crystal, space group, system, functional, remark, result
LaIr2CoAl4, "R-3m, #166", -, BEEF-vdW, -, density of states N(E) averaged over approximately EF ± 0.4 eV 0.458 states/eV per atom
Fe3CoPd2Ni6, Pm, "Mn substituting for Fe (next to 9 Ni and 3 Pd), 1 in 6", HSE06, -, density of states N(E) averaged over approximately EF ± 0.4 eV 0.217 states/eV per atom; DOS spin polarization near EF -9.28 %; total spin moment ms of the cell 36.09 Bohr magnetons; largest on-site spin moment 4.122 Bohr magnetons
ZrCrGe, "P31m, #157", "neutral zirconium on the chromium site (ZrCr), 27-atom cell", r²SCAN, -, density of states N(E) averaged over approximately EF ± 0.4 eV 0.549 states/eV per atom; DOS spin polarization near EF -10.53 %; total spin moment ms of the cell 15.73 Bohr magnetons; largest on-site spin moment 2.886 Bohr magnetons
Zr4Au3In, "P4/mmm, #123", "neutral interstitial gold (Au_i), 32-atom cell", r2SCAN+SOC, -, density of states N(E) averaged over approximately EF ± 0.4 eV 0.845 states/eV per atom
B1 indium phosphide, -, "silver substitutional on indium (AgIn), 1 in 16", r²SCAN, -, density of states N(E) averaged over approximately EF ± 0.4 eV 0.423 states/eV per atom
Ca5Pb3, "P63/mcm, #193", -, vdW-DF3-opt2, -, density of states N(E) averaged over approximately EF ± 0.4 eV 0.699 states/eV per atom
SrRhCoSi2, "I-4m2, #119", "germanium substitutional on silicon (GeSi), 1 in 10", HSE06, -, density of states N(E) averaged over approximately EF ± 0.4 eV 0.236 states/eV per atom
SrMn2Ge2, "I4/mmm, #139", "aluminum substitutional on germanium (AlGe), 1 in 10", PBEsol, doubtful: it relaxed to a cell whose proportions differ from the given one's by over 8%, density of states N(E) averaged over approximately EF ± 0.4 eV 0.614 states/eV per atom; DOS spin polarization near EF -33.20 %; total spin moment ms of the cell 21.3 Bohr magnetons; largest on-site spin moment 2.283 Bohr magnetons
Ge2SbTe4, "P-1, #2", "iodine substitutional on tellurium (ITe) (5-fold site), 1 in 20", AM05, -, density of states N(E) averaged over approximately EF ± 0.4 eV 0.336 states/eV per atom
Ra2PdO3, "Immm, #71", "neutral missing oxygen atom (VO) (next to 1 Pd), 30-atom cell", PBEsol, -, density of states N(E) averaged over approximately EF ± 0.4 eV 0.249 states/eV per atom
MgLa3Al2, P4/mmm, "Ni substituting for Al, 1 in 8", PBEsol, -, density of states N(E) averaged over approximately EF ± 0.4 eV 0.804 states/eV per atom
Hf6N2O, "P-31m, #162", "neutral missing nitrogen atom (VN), 27-atom cell", r2SCAN-L, -, density of states N(E) averaged over approximately EF ± 0.4 eV 0.568 states/eV per atom